Computed values

Formula	Symmetry	System	Functional	Site-averaged isomer shift δIS (rel. to SmPd3 source) [mm/s]
Gd2Ge2O7	P1, No. 1	Gd-155 Moessbauer spectrometry	r2SCAN	0.56
Gd6RuSi2S14	P3	155Gd Mössbauer spectrum	r2SCAN	0.61